formula	symmetry	system	method	remark	result
bare InP(110) surface	-	C atom (bonded to 3 H and C) of intact adsorbed EtSH, surface coverage 0.68 nm⁻²	r2SCAN+rVV10	-	r(C-H) 1.09 Å; C–C bond length 1.51 Å; height h above the top non-H atom of the adsorbate-free slab 3.4 Å
NiSi	Pnma, orthorhombic	nitrogen displaced off-center from the nickel lattice site	LAK + defect scattering theory	not checked against measurements	isotropic average of the dilute-limit defect resistivity per at.% 27.3 μΩ cm per at.%
AlN(0001) face with θ_NH2 = 3/4 and θ_NH3 = 1/4 on the topmost Al sites	-	etch step *Al + *NH2 + HF(g) + NH3(g) → *Al-F + NH3(g) + NH3(g) (HF turning NH2 into NH3, with NH3 as the proton's relay), 1.00 nm² supercell	r2SCAN+rVV10	the polar slab has an unscreened field	outward dipole difference per cell, μ_final − μ_initial, between the surfaces after and before the step, with any gaseous product desorbed -0.20 e Å
reaction MoCp2(NH)* + H* → MoCp(NH)* + CpH* on Mo/N-terminated β-Mo2N(001)	-	-	harmonic transition-state theory on RPBE//rev-vdW-DF2	a lower path, on which other bonds change too, may exist	lg(k_rev/s⁻¹) at 300 °C, site-normalised, unit coverages -7.6
gaseous WI3⁺	-	triplet, cation of: tungsten triiodide	r2SCAN-D4//ωB97X-D3(BJ)	the singlet is spin-contaminated, so the true gap may differ much; a ground state's spin is unsure	singlet–triplet splitting ΔEST (singlet minus triplet, no ZPE) 0.13 eV
substitutional N on the O site in amorphous In-Zn-O (In:Zn = 1:1)	-	at an O site originally bonded to Zn at 1.96 Å, In at 2.09 Å, In at 2.14 Å, Zn at 2.22 Å, Fermi level at the conduction band minimum, against ½N2 and ½O2	r2SCAN meta-GGA	a learned potential made the glass; not checked against measurements, and a related check on crystals missed; one site in one model; in a larger cell the conduction band may take its electrons	E_f (q = -1) 4.62 eV
diamond cubic Si	-	N–Pt complex (N(Si)–Pt(Si)), charge 0, spin 1/2, about C1 symmetry, nucleus: Si with 3 Si at 2.35 to 2.36 Å and 1 Pt at 2.37 Å, 2.37 Å from the atom with the most spin	DD-PBE0 on HSE06 geometries	this charge is never the stable one	net unpaired spin inside the atomic Voronoi polyhedron 0.171 electrons
Al(CH3)3I adsorbed on Cu(111)	-	-	optB88-vdW//rev-vdW-DF2	the same calculation in rev-vdW-DF2 missed its lab check; an adsorbate has partly split	ΔE_form (ref. Al(s), CH4(g), HI(g), H2(g)) -0.55 eV
a-In–Ga–Zn–O with cation ratio In:Ga:Zn = 1:2:1	-	In atom (bonded to 5 O; 2.49 Å from the defect) at interstitial H (charge +1; as a hydroxyl; nearest metals In at 2.5 Å, Ga at 2.5 Å, In at 2.6 Å, Ga at 3.0 Å and Ga at 3.0 Å)	r2SCAN meta-GGA	such values missed their lab check, which had only other elements; a learned potential made the glass; includes a lasting rearrangement of the glass	C_Q (e²qQ/h) of ¹¹⁵In -212 MHz; quadrupolar asymmetry parameter ηQ 0.84
MoSi2	I4/mmm, tetragonal	oxygen on the silicon sublattice at the (110) stacking fault, fault vector 1/4[1-11]	RPBE on r2SCAN geometries	not checked against measurements; the reference site may not be converged; a lower structure may be missing	ΔE_seg (site adjacent to the fault plane, nearest position, negative = segregation favored) -0.536 eV
polar orthorhombic (Pca21) HfO2 with La on 6.25% of the cation sites and compensating vacancies on 1.56% of the O sites	-	(111) film at 0% biaxial strain, one quasi-random Hf30La2O63 cell	DFT-LDA	not checked against measurements	unit-cell parameter a 5.207 Å; cell parameter b 5.004 Å; c-axis lattice constant 5.048 Å
isolated system of one neutral nitrogen atom and one neutral silver atom	-	spin-polarized (unrestricted), lowest state found	scalar-relativistic r2SCAN	-	N↑ − N↓ at 1 Å separation 2; N↑ − N↓ at 1.1 Å separation 2; N↑ − N↓ at 1.2 Å separation 2; N↑ − N↓ at 1.3 Å separation 2; N↑ − N↓ at 1.4 Å separation 2; N↑ − N↓ at 1.5 Å separation 2
monoclinic HfO2	-	C–Cu complex (C(O)–Cu(i)), lowest formation energy configuration for each q	DD-r2SCAN	the supercell may bias an open shell's anisotropy; not checked against measurements	slope of the defect formation energy versus biaxial strain in the (001) plane (tensile positive) for charge state 0 -171 meV/%; dE_f/dε (uniaxial stress ∥ [100], tensile ε > 0, q = 0) -67 meV/%
C4H6O4 dissolved in water	-	singlet, protonated at carboxyl O ×2; ligand, in any protonation state: succinate	B3LYP-D4/C-PCM with no outer waters	-	O–H bond length for the most positively charged H 0.976 Å; ZPE 275.1 kJ/mol
amorphous Si3N4 with 4.3 NH2 and 4.3 NH per nm²	-	reaction N-[C3H7Cl2Si]* + MoO2Cl2 → N-MoOCl2(O[C3H7Cl2Si])* at a full inhibitor layer of trichloro(propyl)silane (bound by Si(nPr)Cl3 + H* → SiC3H7Cl2* + HCl; 2.6 per nm²), 1.16 nm² cell, gas at 10 Pa	transition-state theory on HSE06-D3(BJ)//r2SCAN+rVV10	not checked against measurements; its edge-sharing tetrahedra may be unusually reactive; one patch of a glass that a learned potential made; the slab has a lower form; the top may be a constrained point on the way into the layer; with estimated vibrations	log10 k_fwd (k_fwd in s⁻¹, adsorbed reactant) at 400 °C -6.2
α-quartz SiO2	-	C–C complex (C(Si)–C(Si)), charge +1, spin 1/2, about C1 symmetry, nucleus: Si with 4 O at 1.61 Å, 3.53 Å from the atom with the most spin	r2SCAN on HSE06 geometries	-	net unpaired spin inside the atomic Voronoi polyhedron 0.000 electrons
amorphous InGaZnO4	-	O atom (neighbours Ga at 1.84 Å (which has 4 O), In at 2.09 Å (5 O), In at 2.13 Å (4 O); 2.38 Å from the defect) at an O vacancy (charge +1; the missing O was bonded to 2 In, 1 Ga and 1 Zn; nearest metals In at 1.8 Å, In at 2.1 Å, Ga at 2.1 Å, Zn at 2.7 Å and In at 3.1 Å)	r2SCAN meta-GGA	not checked against measurements; a learned potential made the glass	¹⁷O Fermi contact term -67.0 MHz; ¹⁷O hyperfine coupling Axx (smallest-magnitude principal value) -52.0 MHz; principal ¹⁷O hyperfine coupling constant of intermediate magnitude -52.0 MHz; principal ¹⁷O hyperfine coupling constant of largest magnitude -97.0 MHz
Ir	Fm-3m, cubic	substrate-free layer, 0.19 nm thick, parallel to the (100) plane, 1 monolayer	r2SCAN meta-GGA	the relaxation wasn't fully converged; magnetic here, unlike the bulk, perhaps spuriously; functionals differ widely on its moments	density of states at the Fermi level 1.51 states/(eV atom)
loss of one I atom from adsorbed SiI3CH2CHCH2 to the Co/Si-terminated CoSi(100) surface, leaving SiI2CH2CHCH2* and I*	-	-	r2SCAN+rVV10//rev-vdW-DF2	not checked against measurements; a pose with a barely broken bond is lower; the slab's lower magnetic state isn't used	energy change of the surface reaction, each species adsorbed on its own -1.53 eV
dissociation of adsorbed CH2CO into adsorbed CH2C and O on Ru(0001)	-	-	harmonic transition-state theory on RPBE//rev-vdW-DF2	-	lg(k_fwd/s⁻¹) at 200 °C 2.0; lg(k_fwd/s⁻¹) at 300 °C 3.9; lg(k_fwd/s⁻¹) at 400 °C 5.3; lg(k_rev/s⁻¹) at 300 °C, site-normalised, unit coverages -4.5; log₁₀ of the surface reaction probability per collision from the gas phase at 300 °C -4.6
near-interface V_O, monoclinic HfO2(001) on amorphous SiO2	-	2.0 Å into the amorphous SiO2 from interface 1, at a site bonded to 2 Si, Fermi level at the VBM of monoclinic HfO2, against O2 molecules	r2SCAN meta-GGA	one site in one model; a nearby site is lower; a lower state of another sort isn't counted; not checked against measurements	E_f (q = 0) 5.64 eV
Ti(NH2)3(g) dissociating to Ti(NH2)2(g) and NH2(g)	-	-	CCSD(T)//ωB97X-D3(BJ)	not checked against measurements	BDE(0 K) 4.25 eV
a free-standing (112) film of 8 cation layers cut from tetragonal (P42/nmc) ZrO2	-	indexed on a 3.6 × 3.6 × 5.2 Å cell, 1×2 cell, bare	one-shot HSE06 on r2SCAN+rVV10 orbitals and geometries	not checked against measurements	bulk energy of the parent phase with respect to monoclinic P21/c bulk 96.6 meV per cation
Sb substituting for Si at the coincidence interface of C54 TiSi2(001) with Si-terminated 3C-SiC(111)	-	one solute atom in 0.59 nm², cells matched 3:7 at the surfaces, in-plane twist 10.7°, SiC strains 1.6% and 1%, abc setting ordered shortest to longest	r2SCAN meta-GGA	not checked against measurements; an idealized interface, with no sites tried inside the SiC	free-surface segregation energy from a substitutional site in bulk TiSi2 (negative if bound), solute on the TiSi2 fracture surface -1.61 eV